crystal; space group; system; theory; result
Al3 Ga2 N5; I4/mmm; (001) surface, 10.3 Å thick film; HSE; electron affinity 1.72 eV
SrAuCuGe2; I-4m2; (100) surface, 6.5 Å film; r²SCAN; surface energy 0.96 J/m2
Se2 Te1; C2/m; sheet, 2 ML; DFT-LDA; ionization energy 5.24 eV
Sn2 Ta1; P6422; (0001) surface, 14.8 Å thick film; HSE; density of states within about 0.2 eV of the Fermi level 0.628 states/eV per atom